hydroxylated α-Al2O3(0001), with 15.3 bridging OH per nm², Al atom (in C2H5Al; bonded to C, and to 3 O of the surface) of the adsorbed product of the step O-H* + O-AlEt2* → (O)2AlEt* + C2H6 (earlier: AlEt3 monomer binds at O-H and loses Et as C2H6), coverage 0.73 per nm² by PBEsol ΔSCF on r²SCAN+rVV10 geometries (remark: its lab check passed, but had no case like this; the product may have lower forms) -> XPS chemical shift of Al 2p3/2 from the substrate component -0.26 eV
AlN(0001), with three F for every four top Al atoms, surface Al atom (bonded to 3 N, and to O of the adsorbate; 1.8 Å below the adsorbate-free surface's top heavy atom) beside intact adsorbed H2O, coverage 1.00 per nm² by HSE06 ΔSCF on r²SCAN+rVV10 geometries (remark: its lab check passed, but had no case like this; the slab has an unscreened polarization field; the slab's own field lowers the top's lines by roughly 0.55 eV against the substrate's; a bond of the surface opens) -> XPS chemical shift of Al 2p3/2 from the substrate component 0.30 eV
α-cristobalite SiO2(101) slab with single (Q3) silanols at a coverage of 4.9 nm⁻², Al atom (in C4H10AlO3; bonded to 2 C, and to 2 O of the surface) of the adsorbed product of the step O-AlEt2* + O3 → O-AlEt(CH2CH2-OOOH)* (earlier: AlEt3 monomer binds at O-H and loses Et as C2H6), adsorbed at an areal density of 0.61/nm² by PBEsol ΔSCF on r²SCAN+rVV10 geometries (remark: not checked against measurements; the product may have lower forms) -> Al 2p3/2 core-level shift relative to Al bonded to 3 C in gas-phase AlEt3 0.05 eV
hydroxylated hexagonal La2O3(0001), with 10.0 OH per nm², Al atom (in C2H6AlO; bonded to O and C, and to 2 O of the surface) of the adsorbed product of the step O-AlEt2* + H2O → O-AlEt(OH)* + C2H6 (earlier: AlEt3 monomer binds at O-H and loses Et as C2H6), coverage 0.83 per nm² by PBEsol ΔSCF on r²SCAN+rVV10 geometries (remark: not checked against measurements; one of several forms of this termination; the surface is metastable, as it has a lower form; the product may have lower forms; a little less sure, as it converged slowly) -> Al 2p3/2 core-level shift relative to Al bonded to 3 C in gas-phase AlEt3 -2.08 eV
clean Al(111), Al atom (bonded to O and 2 C) of intact adsorbed AlMe2(OiPr), adsorbed at an areal density of 0.91/nm² by RPBE ΔSCF on r²SCAN+rVV10 geometries (remark: not checked against measurements) -> core-level Al 2p3/2 binding-energy shift (relative to Al bonded to O and 2 C in gaseous AlMe2(OiPr), after adding the adsorbate-free surface's work function) -2.42 eV
bare β-Ga2O3(010), Al atom (in C4H10AlO; bonded to C and O, and to 3 O of the surface) of reacted AlMe2(OiPr) (split into C4H10AlO (on Ga and O) and CH3 (on Ga)), coverage 0.73 per nm² by r²SCAN ΔSCF on r²SCAN+rVV10 geometries (remark: not checked against measurements; the surface is metastable, as it has a lower form; other products may be lower) -> Al 2p3/2 binding energy shift vs. gaseous dimethylaluminum isopropoxide (reference Al bonded to O and 2 C) -0.36 eV, initial-state part of the Al 2p3/2 shift (relative to Al bonded to O and 2 C in gaseous AlMe2(OiPr)) 0.84 eV, final-state relaxation contribution to the Al 2p3/2 core-level shift, referenced to Al bonded to O and 2 C in the free AlMe2(OiPr) molecule -1.20 eV
bare Rh(111), Al atom (bonded to 3 N, and to 3 Rh of the surface) of intact adsorbed Al(NMe2)3, coverage 1.01 per nm² by r²SCAN ΔSCF on r²SCAN+rVV10 geometries (remark: not checked against measurements) -> core-level Al 2p3/2 binding-energy shift (relative to Al bonded to 3 N in gaseous Al(NMe2)3, after adding the adsorbate-free surface's work function) -0.15 eV, initial-state part of the Al 2p3/2 shift (relative to Al bonded to 3 N in gaseous Al(NMe2)3, after adding the adsorbate-free surface's work function) 2.28 eV, final-state (screening) part of the Al 2p3/2 shift (relative to Al bonded to 3 N in gaseous Al(NMe2)3, after adding the adsorbate-free surface's work function) -2.43 eV